Within G0W0 from r2SCAN, with spin-orbit coupling where it matters, averaged at 300 K, over all directions, V2O5 (vanadium pentoxide) in P6/mmm is found to have an average electron effective mass (G0W0) of 0.78 m0. Within G0W0 from r2SCAN, with spin-orbit coupling where it matters, averaged at 300 K, over all directions, ZnIn3As3Te in R3m (start: r²SCAN, carriers: electrons) is found to have an average electron effective mass (G0W0) of 0.06 m0. Na6LiSc14As7S14 in P-3 was studied in G0W0 from r2SCAN, with spin-orbit coupling where it matters, averaged at 300 K, over all directions, where its average electron effective mass (G0W0) equals 0.42 m0. WTeSe in P63mc was studied in G0W0 from r2SCAN, with spin-orbit coupling where it matters, averaged at 300 K, over all directions, where its average electron effective mass (G0W0) equals 0.53 m0. TiSn5O12 in P-421m was studied in G0W0 from r2SCAN, with spin-orbit coupling where it matters, averaged at 300 K, over all directions, where its average electron effective mass (G0W0) equals 0.30 m0. PtZr2Se6 in P-31m (start: r²SCAN, carriers: electrons) was studied in G0W0 from r2SCAN, with spin-orbit coupling where it matters, averaged at 300 K, over all directions, where its average electron effective mass (G0W0) equals 1.25 m0. Within G0W0 from r2SCAN, with spin-orbit coupling where it matters, averaged at 300 K, over all directions, Pd2HfS6 in P-3m1 is found to have an average electron effective mass (G0W0) of 0.70 m0. KNbS2 in P63/mmc was studied in G0W0 from r2SCAN, with spin-orbit coupling where it matters, averaged at 300 K, over all directions, where its average electron effective mass (G0W0) equals 0.51 m0. Ba2BiNbO6 in R-3 was studied in G0W0 from r2SCAN, with spin-orbit coupling where it matters, averaged at 300 K, over all directions, where its average electron effective mass (G0W0) equals 0.54 m0. RbNbSe2 in P63/mmc was studied in G0W0 from r2SCAN, with spin-orbit coupling where it matters, averaged at 300 K, over all directions, where its average electron effective mass (G0W0) equals 0.79 m0. Ni2Zr3S6 in P31m (start: r²SCAN, carriers: electrons) was studied in G0W0 from r2SCAN, with spin-orbit coupling where it matters, averaged at 300 K, over all directions, where its average electron effective mass (G0W0) equals 0.94 m0. Within G0W0 from r2SCAN, with spin-orbit coupling where it matters, averaged at 300 K, over all directions, Li2TaNbO6 in R3 is found to have an average electron effective mass (G0W0) of 1.70 m0. Within G0W0 from r2SCAN, with spin-orbit coupling where it matters, averaged at 300 K, over all directions, ZrSnSe3 in R-3 (start: r²SCAN, carriers: electrons) is found to have an average electron effective mass (G0W0) of 0.64 m0. Within G0W0 from r2SCAN, with spin-orbit coupling where it matters, averaged at 300 K, over all directions, ZnGa2GeAs4 in I-42m (start: r²SCAN, carriers: electrons) is found to have an average electron effective mass (G0W0) of 0.09 m0. Hg2GeTe4 in I-42m (start: r²SCAN, carriers: electrons) was studied in G0W0 from r2SCAN, with spin-orbit coupling where it matters, averaged at 300 K, over all directions, where its average electron effective mass (G0W0) equals 0.12 m0. Within G0W0 from r2SCAN, with spin-orbit coupling where it matters, averaged at 300 K, over all directions, SrTa2O6 (strontium metatantalate) in Amm2 is found to have an average electron effective mass (G0W0) of 0.78 m0. ScSbS3 in P21/m was studied in G0W0 from r2SCAN, with spin-orbit coupling where it matters, averaged at 300 K, over all directions, where its average electron effective mass (G0W0) equals 0.73 m0. Within G0W0 from r2SCAN, with spin-orbit coupling where it matters, averaged at 300 K, over all directions, ZnPdO3 in R-3 is found to have an average electron effective mass (G0W0) of 1.52 m0.